formula	theory	remark	result
amorphous Ca-doped SiO₂ (6 cation % Ca)	r2SCAN with HSE06's shift	a learned potential made the glass	calculated E_Tauc 7.261 eV; RI at 633 nm 1.493
amorphous (Sn₀.₇₇Si₀.₂₃)O₂	r2SCAN with HSE06's shift	a learned potential made the glass	calculated E_Tauc 2.694 eV; RI at 633 nm 1.933
amorphous Si₂₇.₆Zr₇.₂Al₅.₂O₂₅.₂N₃₄.₈	r2SCAN with HSE06's shift	a learned potential made the glass	calculated E_Tauc 3.862 eV; RI at 633 nm 1.992
amorphous germanium-antimony-selenium (29 at.% Ge, 14 at.% Sb and 57 at.% Se)	r2SCAN with HSE06's shift	a learned potential made the glass; this method failed a lab check: Tauc gap, between like materials	calculated E_Tauc 1.188 eV
amorphous Ge31Te37Se32	r2SCAN with HSE06's shift	a learned potential made the glass; this method failed a lab check: Tauc gap, between like materials	calculated E_Tauc 0.776 eV
amorphous (Zr₀.₅₅Hf₀.₂₆Si₀.₁₉)O₂	r2SCAN with HSE06's shift	a learned potential made the glass	calculated E_Tauc 5.275 eV; RI at 633 nm 2.029
amorphous Zr-Y-O (cation ratio Zr:Y = 63:37)	r2SCAN with HSE06's shift	a learned potential made the glass	calculated E_Tauc 5.249 eV; RI at 633 nm 2.112
amorphous Zr81Y19 oxynitride with 36% N	r2SCAN with HSE06's shift	a learned potential made the glass	calculated E_Tauc 3.265 eV; RI at 633 nm 2.442